c-boron phosphide
functional: r2SCAN+rVV10
formation energy: -0.50 eV atom⁻¹
measured: formation enthalpy -27.6 kcal/mol (cubic, 298 K)

AlGa3As2Sb2 in P1
functional: GGA-PBE
lattice parameter along the a axis: 4.248 Å
b: 7.335 Å
lattice constant c: 7.344 Å
D_calc: 4.847 g/cm^3
mean distance to the closest neighbouring atom: 2.542 Å

Pb₂SnSe₂Te in I4mm, -0.75% uniaxial strain along [100]
functional: GGA-PBEsol
lattice constant c: 18.53 Å
D_calc: 7.690 g/cm^3
mean distance to the closest neighbouring atom: 2.999 Å
shortest Se nearest-neighbour distance: 2.952 Å
longest Se bond length in the first coordination shell: 3.176 Å
mean lateral strain ε_lat: 0.246 %

TiSnSi₂O₈ in C2, on the lattice of SnSi2GeO8
functional: r²SCAN
calculated bandgap energy: 4.22 eV

ordered TiPtGe₀.₆Si₀.₄ in R3m, +1.2% biaxial strain in the (0001) plane
functional: GGA-PBEsol
conduction-band effective mass: 0.53 m_0

cadmium sulfide (CdS) in P3m1, -3% biaxial strain in the (0001) plane
functional: PET-OMat-S (machine-learned potential)
strain-induced change in total energy: 14.03 meV/atom
mean in-plane normal stress in the tension-positive convention: -2.899 GPa

Hf₃GeSn₂ in P6̄m2
functional: GGA-PBE
volume: 23.4 Å³ per atom

AuCuSn₂ in Pnnm, +2% uniaxial strain along [010], other dimensions held
functional: r²SCAN
mean distance to the closest neighbouring atom: 2.697 Å
shortest Cu nearest-neighbour distance: 2.635 Å
longest Cu bond length in the first coordination shell: 2.903 Å